First-principles data

With DFT (r2SCAN), we obtain for the (31-1) surface of Cu5Si2 (C2/m) a surface energy γ of 1.1 J m⁻².
Calculations on the (21-31) surface of Ti2Zr (P6/mmm) with DFT (LDA) yield a surface energy γ of 2.2 J m⁻².
With DFT (r2SCAN), we obtain for the (100) surface of Ga4Ti3Hf2 (P21/c) a surface energy γ of 2.0 J m⁻².
Calculations on the (11-26) surface of Fe9ZrHf2 (R-3m) with DFT (r2SCAN) yield a surface energy γ of 2.5 J m⁻².
Calculations on the (112) surface of Pt2Mn (I41/amd) with DFT (r2SCAN) yield a surface energy γ of 2.1 J m⁻².
Calculations on the (100) surface of Ti2ZrGe (P42/n) with r²SCAN+rVV10 yield a surface energy γ of 2.0 J m⁻².
With DFT (r2SCAN), we obtain for the (112) surface of Ga3Fe3Mn2 (Pmmm) a surface energy γ of 1.5 J m⁻².
With r²SCAN+U, we obtain for the (111) surface of orthorhombic nickel orthoarsenate a surface energy γ of 1.2 J m⁻².
Calculations on the (110) surface of SnSiS4 (I-4) with DFT (r2SCAN) yield a surface energy γ of 0.5 J m⁻².
Calculations on the (102) surface of GaZn2LiS4 (I-42m) with DFT (r2SCAN) yield a surface energy γ of 0.6 J m⁻².
With DFT (r2SCAN), we obtain for the (110) surface of Bi2LiNa (P4/mmm) a surface energy γ of 0.4 J m⁻².
Calculations on the (10-17) surface of Sn5Te4Se (R-3m) with r²SCAN+rVV10 yield a surface energy γ of 0.4 J m⁻².
Calculations on the (0001) surface of klockmannite CuSe (P63/mmc) with DFT (r2SCAN) yield a surface energy γ of 0.3 J m⁻².
With DFT (r2SCAN), we obtain for the (110) surface of Ir3MnCs12F28 (Immm) (remark: perhaps lowered by a distortion) a surface energy γ of 0.3 J m⁻².
With DFT (r2SCAN), we obtain for the (012) surface of GaPt2 (Pmma) a surface energy γ of 1.5 J m⁻².
Calculations on the (131) surface of Pd5Te6 (C2/m) with DFT (r2SCAN) yield a surface energy γ of 0.3 J m⁻².
Calculations on the (102) surface of Mn5V3Ti4 (Amm2) with DFT (r2SCAN) yield a surface energy γ of 2.5 J m⁻².
With DFT (r2SCAN), we obtain for the (111) surface of InNiHo2 (Cmcm) (no spin) a surface energy γ of 1.1 J m⁻².
With DFT (r2SCAN), we obtain for the (211) surface of Mo8W (I4/mmm) a surface energy γ of 3.3 J m⁻².
With DFT (r2SCAN), we obtain for the (0001) surface of Ni4Li3Ge2 (P-3m1) a surface energy γ of 0.7 J m⁻².
Calculations on the (10-10) surface of BaGaBO3F2 (P63/m) with r²SCAN+rVV10 yield a surface energy γ of 1.1 J m⁻².
With DFT (r2SCAN), we obtain for the (112) surface of Co5SiB2 (I4/mcm) a surface energy γ of 2.4 J m⁻².
With DFT (r2SCAN), we obtain for the (10-11) surface of RuMn3Ta2 (P63/mmc) a surface energy γ of 2.7 J m⁻².
With r²SCAN+rVV10, we obtain for the (110) surface of GaAgTeSe (Cc) a surface energy γ of 0.4 J m⁻².
Calculations on the (110) surface of Sc11Os4 (Fm-3m) with DFT (r2SCAN) yield a surface energy γ of 1.6 J m⁻².
Calculations on the (0001) surface of hcp Mg (P63/mmc) with r²SCAN+rVV10 yield a surface energy γ of 0.7 J m⁻². Experimentally, Mg (P63/mmc) has a mean surface energy of 0.79 J/m².
With DFT (PBEsol), we obtain for the (211) surface of Al16Ru7Sc6 (Fm-3m) a surface energy γ of 2.0 J m⁻².
Calculations on the (211) surface of chalcopyrite BeGeAs2 with r²SCAN+rVV10 yield a surface energy γ of 1.2 J m⁻².
Calculations on the (31-1) surface of Nb3HfC4 (C2/m) with DFT (r2SCAN) yield a surface energy γ of 1.6 J m⁻².
Calculations on the (40-1) surface of Pb5S2Br6 (C2/m) with r²SCAN+rVV10 yield a surface energy γ of 0.2 J m⁻².
With DFT (r2SCAN), we obtain for the (001) surface of Zr2SeS2 (C2/m) a surface energy γ of 0.6 J m⁻².
With DFT (r2SCAN), we obtain for the (201) surface of Ba3Cu4Sb4 (C2/m) a surface energy γ of 0.6 J m⁻².